DFT (PBEsol) run on Mg₄Ga₂N (I4₁/amd), (110) surface, film thickness 7.5 Å finished: work function = 3.69 eV
DFT (PBEsol) run on aluminum trichloride, lead incorporated on the aluminum sublattice (Pb_Al) in a sheet, 1 out of 8 finished: electron affinity = 6.59 eV
r2SCAN meta-GGA run on Zr3NbN3 (Cmcm), (001) surface, 6.9 Å film finished: density of states within about 0.2 eV of the Fermi level = 0.546 states/eV per atom
r2SCAN meta-GGA run on NiTi (P2₁/m), (001) surface, film thickness 4.6 Å finished: calculated band gap = 0.00 eV [measured: bulk NiTi (martensite, P21/m): band gap = 0 eV (metallic, no gap)]
r2SCAN+D3(BJ)-ATM run on SrRh₂B₂ (Fddd), carbon incorporated on the boron sublattice (C_B), 1 out of 12 finished: density of states within about 0.4 eV of the Fermi level = 0.242 states/eV per atom
vdW-DF-C09 run on ruthenium monoboride (P6₃/mmc), (101̄0) surface, film thickness 12.3 Å finished: calculated band gap = 0.00 eV
r2SCAN+D3(BJ)-ATM run on Hf₄ZrSe₁₀ (C2/m), neutral hafnium vacancy (V_Hf) (site 2 of 2), 45-atom simulation cell (remark: doubtful: the moment doesn't fit the electron count, so bands are partly filled on this k-mesh) finished: net spin moment of the cell = 1.075 μB, largest spin moment on one atom = 0.175 μB
r2SCAN meta-GGA run on TiNbWAl5 (P4/mmm) finished: density of states within about 0.4 eV of the Fermi level = 0.513 states/eV per atom
r2SCAN+rVV10 run on Sr₃Cu₄As₄ (P3̄m1) finished: density of states within about 0.4 eV of the Fermi level = 0.357 states/eV per atom
r2SCAN+rVV10 run on Cs₂PbTe₂ (C2/c), iodine incorporated on the tellurium sublattice (I_Te), 1 out of 12 finished: substitution energy = -0.48 eV
r2SCAN+rVV10 run on CsCuCdS₂ (Cmme) finished: formation energy = -0.93 eV per atom
r2SCAN meta-GGA run on PtPdSn₄ (P4/mmm), neutral palladium self-interstitial (Pdᵢ), 24-atom simulation cell finished: largest shift of a host atom = 0.057 Å
HSE06 hybrid DFT run on gallium tantalate (I4₁md), (100) surface, film thickness 9.8 Å finished: calculated smallest direct gap = 3.455 eV
DFT (PBEsol) run on In₃P₂As (P1), silicon incorporated on the phosphorus sublattice (Si_P) (site 1 of 3), 1 out of 12 (remark: doubtful) finished: substitution energy = 1.48 eV
r2SCAN+D3(BJ) run on LiTiSi₂O₆ pyroxene, (001) surface, film thickness 9.9 Å finished: surface energy = 1.90 J/m²
HSE06 hybrid DFT run on Co₂MoSi₃ (R3m), (112̄0) surface, film thickness 5.7 Å finished: calculated band gap = 0.28 eV
HSE06 hybrid DFT run on Ti₄Pt₄AlInSb₂ (I4̄) finished: volume = 19.0 Å³ per atom
DFT-LDA run on Y₂Sc₄InN₇ (Imm2), neutral nitrogen vacancy (V_N) (site 2 of 7), 28 atoms per supercell, pure elements as reference (remark: doubtful: it includes the strain energy of another functional's geometry) finished: formation energy = 2.67 eV
r2SCAN meta-GGA run on L12 CrPd₃, neutral interstitial oxygen atom (Oᵢ), 32-atom cell, Cr-rich growth conditions finished: formation energy = -0.13 eV
HSE06 hybrid DFT run on La₂Pd₄Zn₃In (P4̄m2), neutral lanthanum vacancy (V_La), 30-atom simulation cell finished: density of states within about 0.4 eV of the Fermi level = 0.461 states/eV per atom
DFT (PBEsol) run on Si3CGe2 (Cm), neutral Ge interstitial, 36-atom cell, from the pure elements finished: formation energy = 2.47 eV
revTPSS run on B2 IrAl, platinum incorporated on the iridium sublattice (Pt_Ir), 1 out of 16 (remark: doubtful: it includes the strain energy of another functional's geometry) finished: substitution energy = 0.51 eV
DFT-LDA run on Ti₃Pt₃Ge₂Si (P6̄2m) (remark: doubtful: it includes the strain energy of another functional's geometry) finished: formation energy = -0.88 eV per atom
BEEF-vdW run on molybdenum mononitride (P6₃/mmc), hafnium incorporated on the molybdenum sublattice (Hf_Mo) (site 1 of 2), 1 out of 36 (remark: doubtful: it includes the strain energy of another functional's geometry) finished: substitution energy = -2.32 eV